First-principles data

According to HSE, triclinic SnHgAg2TeSe3 (space group P1, #1) has a calculated direct gap Eg^dir of 0.79 eV and a bandgap calculated with spin–orbit coupling (SOC) of 0.69 eV.
At the r2SCAN+U level, orthorhombic VMnO4 (space group Imma, #74) shows a calculated direct gap Eg^dir of 1.76 eV.
At the r2SCAN+rVV10 level, monoclinic FeSb2Se4 (space group C2/m, #12) shows a calculated direct gap Eg^dir of 0.72 eV.
According to HSE, rhombohedral InErTe2 (space group R-3m, #166) (remark: 4f levels left out) has a calculated direct gap Eg^dir of 1.38 eV.
At the HSE level, orthorhombic K2N2O5 (space group Ima2, #46) shows a calculated direct gap Eg^dir of 4.32 eV.
According to HSE, Mg4CdTe5 (space group P3m1) has a calculated direct gap Eg^dir of 2.44 eV and a bandgap calculated with spin–orbit coupling (SOC) of 2.15 eV.
At the HSE level, rhombohedral Mg5SeS4 (space group R-3m, #166) shows a calculated direct gap Eg^dir of 3.89 eV.
According to HSE06+D3, rhombohedral BiTmTe3 (space group R3m, #160) (remark: 4f levels left out) has a calculated direct gap Eg^dir of 1.26 eV.
According to HSE06+D3, chalcopyrite cadmium silicon arsenide (space group I-42d, #122) has a calculated direct gap Eg^dir of 1.69 eV, a crystallographic density Dx of 5.24 g cm⁻³ and an energy relative to competing phases of -45 meV atom⁻¹. Experiment gives it a band gap of 1.55 eV (chalcopyrite, at Γ) and a density of 5.12 g/cm³ (chalcopyrite, X-ray density, X-ray diffraction).
At the HSE level, monoclinic GeC6As2H18Cl4 (space group P21/c, #14) shows a calculated direct gap Eg^dir of 4.00 eV.
According to HSE, orthorhombic Ti2AlO5 (space group Cmcm, #63) has a calculated direct gap Eg^dir of 0.54 eV.
At the HSE level, cubic Ba4SiAs4 (space group P-43n, #218) shows a calculated direct gap Eg^dir of 1.61 eV and a bandgap calculated with spin–orbit coupling (SOC) of 1.52 eV.
At the r2SCAN+D4 level, rhombohedral Sb2Te3 (space group R-3m) shows a calculated direct gap Eg^dir of 0.36 eV.
At the HSE level, CaBiS2I (space group C2/m) shows a calculated direct gap Eg^dir of 2.38 eV, a crystallographic density Dx of 4.96 g cm⁻³ and an energy relative to competing phases of 14 meV atom⁻¹.
According to HSE, Ag3TaSe2S2 (space group C2) has a calculated direct gap Eg^dir of 1.95 eV and a bandgap calculated with spin–orbit coupling (SOC) of 1.67 eV.
At the HSE level, triclinic ZnCu2SiTe3S (space group P1, #1) shows a calculated direct gap Eg^dir of 1.64 eV.